We ran PET-OMat-S (machine-learned potential) on KGdTe2 (R-3m) (uniaxial [0001] strain of +1.6%, laterally clamped) and found that its energy relative to the unstrained cell is 1.086 meV/atom and its uniaxial stress, positive in tension is 0.570 GPa.

We ran DFT (PBEsol) on BaPbBO3Br (P3) ((0001) plane strained biaxially by +2.4%) and found that its energy relative to the unstrained cell is 6.450 meV/atom and its mean in-plane stress, positive in tension is 1.907 GPa.

We ran DFT (r2SCAN) on Cs3Rb2CuSb2 (R-3m) (+4.5% shear strain between [0001] and [11-20]) and found that its energy relative to the unstrained cell is 1.185 meV/atom and its shear stress is 0.196 GPa.

We ran MACE-MPA-0+D3(BJ) (machine-learned potential) on Ge3N4 (P31c) (ε_[11-20] = -1.2%, uniaxial) and found that its energy relative to the unstrained cell is 1.133 meV/atom and its uniaxial stress, positive in tension is -2.367 GPa.

We ran SevenNet-0 (machine-learned potential) on KNa2TlBrCl3 (Pm) ((001) plane strained biaxially by -3%) and found that its energy relative to the unstrained cell is 4.670 meV/atom and its mean in-plane stress, positive in tension is -0.878 GPa.

We ran PET-OMAD-S+D3(BJ) (machine-learned potential) on 3R-MoSe2 (ε_[11-20] = -0.75%, uniaxial) and found that its energy relative to the unstrained cell is 0.622 meV/atom and its uniaxial stress, positive in tension is -1.381 GPa.

We ran DFT (PBEsol) on Cd2Hg4STe5 (P3m1) (+0.5% uniaxial strain along [1-100]) and found that its energy relative to the unstrained cell is 0.063 meV/atom and its uniaxial stress, positive in tension is 0.149 GPa.

When YScIn2N4 (P4mm) ((001) plane strained biaxially by +1%) is calculated with DFT (PBEsol), the energy relative to the unstrained cell is 2.230 meV/atom and the mean in-plane stress, positive in tension is 2.752 GPa.

We ran DFT (r2SCAN) on HfO2 (Pmn21) (sheared by +2.25% between the [100] and [010] axes) and found that its energy relative to the unstrained cell is 1.607 meV/atom and its shear stress is 2.046 GPa.

When Si-III (+1% equibiaxial strain in (111), other strain components zero) is calculated with MS1, the energy relative to the unstrained cell is 2.641 meV/atom and the mean in-plane stress, positive in tension is 2.306 GPa.

When Na2LiInBr2Cl4 (P1) (ε_[100] = -0.8%, uniaxial) is calculated with DFT (LDA), the energy relative to the unstrained cell is 0.160 meV/atom and the uniaxial stress, positive in tension is -0.266 GPa.

We ran GFN1-xTB (tight binding) on rhombohedral WS2 ((0001) plane strained biaxially by -2.4%) (remark: doubtful: it relaxed to a cell whose proportions differ from the given one's by over 8%) and found that its energy relative to the unstrained cell is 15.43 meV/atom and its mean in-plane stress, positive in tension is -6.348 GPa.

We ran HSE12 on Cu3AsS4 (P-43m) ((111) plane strained biaxially by +3%) and found that its energy relative to the unstrained cell is 14.19 meV/atom and its mean in-plane stress, positive in tension is 3.880 GPa.

We ran MACE-MPA-0+D3(BJ) (machine-learned potential) on Cd3ZnS3Te (Pm) (+1% equibiaxial strain in (010), other strain components zero) and found that its energy relative to the unstrained cell is 1.895 meV/atom and its mean in-plane stress, positive in tension is 1.140 GPa.

We ran MACE-MPA-0 (machine-learned potential) on CsHO (Cmc21) ((001) plane strained biaxially by +3%) and found that its energy relative to the unstrained cell is 1.947 meV/atom and its mean in-plane stress, positive in tension is 0.520 GPa.

We ran LAK on Li2TlPO4 (I-42m) (-1.5% uniaxial strain along [100], other dimensions held) and found that its energy relative to the unstrained cell is 1.169 meV/atom and its uniaxial stress, positive in tension is -1.579 GPa.

We ran DFT (r2SCAN) on MgCu2HfTe4 (I-42m) (-2% biaxial strain in the (001) plane) and found that its energy relative to the unstrained cell is 3.962 meV/atom and its mean in-plane stress, positive in tension is -1.075 GPa.

When Ga3AlAsSb3 (P3m1) (ε_[11-20] = -2%, uniaxial) is calculated with hybrid DFT (HSE06), the energy relative to the unstrained cell is 3.281 meV/atom and the uniaxial stress, positive in tension is -1.946 GPa.

We ran DFT (r2SCAN) on Mg2HgZn2Te5 (R3m) (+2.25% shear strain between [0001] and [11-20]) and found that its energy relative to the unstrained cell is 0.694 meV/atom and its shear stress is 0.309 GPa.

We ran Stillinger-Weber (force field) on wurtzite ZnTe (P63mc) (+2.4% biaxial strain in the (10-10) plane) and found that its energy relative to the unstrained cell is 8.342 meV/atom and its mean in-plane stress, positive in tension is 1.996 GPa.

We ran MACE-MPA-0 (machine-learned potential) on NbSiAs (P4/nmm) ((110) plane strained biaxially by -2%) and found that its energy relative to the unstrained cell is 17.28 meV/atom and its mean in-plane stress, positive in tension is -8.695 GPa.

We ran PET-OMAD-S (machine-learned potential) on Al4As3Sb (Pmm2) (+1% biaxial strain in the (001) plane, other dimensions held) and found that its energy relative to the unstrained cell is 2.071 meV/atom and its mean in-plane stress, positive in tension is 1.338 GPa.

We ran DFT (r2SCAN) on MgCu2SiS4 (I-42m) (+2.25% equibiaxial strain in (001), other strain components zero) and found that its energy relative to the unstrained cell is 10.33 meV/atom and its mean in-plane stress, positive in tension is 3.757 GPa.

We ran PET-OMat-S (machine-learned potential) on Ag3SbO4 (P-43n) (uniaxial [110] strain of +2%, laterally clamped) and found that its energy relative to the unstrained cell is 0.849 meV/atom and its uniaxial stress, positive in tension is 0.955 GPa.

When Pt2CoAl3 (P4/mmm) (+0.75% uniaxial strain along [110]) is calculated with PET-OMAD-S (machine-learned potential), the energy relative to the unstrained cell is 0.377 meV/atom and the uniaxial stress, positive in tension is 1.260 GPa.

When B2Al4P5As (P3m1) (-0.75% biaxial strain in the (0001) plane) is calculated with AM05, the energy relative to the unstrained cell is 1.204 meV/atom and the mean in-plane stress, positive in tension is -1.437 GPa.

When MoO3-II (P21/m) (-1.5% uniaxial strain along [001]) is calculated with rVV10, the energy relative to the unstrained cell is 0.330 meV/atom and the uniaxial stress, positive in tension is -0.536 GPa.

When Sb4Se4TeS (P2/m) ((001) plane strained biaxially by -1.5%) is calculated with r²SCAN+D3(BJ), the energy relative to the unstrained cell is 3.671 meV/atom and the mean in-plane stress, positive in tension is -1.445 GPa.

When MgPb3Sn2Se6 (P3m1) (sheared by +5.4% between the [11-20] and [1-100] axes) is calculated with DFT (r2SCAN) (remark: doubtful: the cells may differ in a second way, such as a distortion that only some of them made, so their differences needn't come from the stated change), the energy relative to the unstrained cell is 5.796 meV/atom and the shear stress is 1.154 GPa.

When InAl2NAs2 (I-4m2) (+1% biaxial strain in the (001) plane) is calculated with MS2, the energy relative to the unstrained cell is 1.521 meV/atom and the mean in-plane stress, positive in tension is 1.326 GPa.

When InAsS (P21/m) (+2.4% uniaxial strain along [100]) is calculated with BEEF-vdW, the energy relative to the unstrained cell is 0.557 meV/atom and the uniaxial stress, positive in tension is 0.320 GPa.

When HfSi5C6 (R3) ((0001) plane strained biaxially by +1.5%) is calculated with CHGNet 0.3.0 (machine-learned potential), the energy relative to the unstrained cell is 3.588 meV/atom and the mean in-plane stress, positive in tension is 3.272 GPa.